{"formula": "monoclinic Bi3AsTe3", "sg": "P21/m, no. 11", "xc": "r2SCAN+rVV10", "E_form [eV per atom]": -0.1}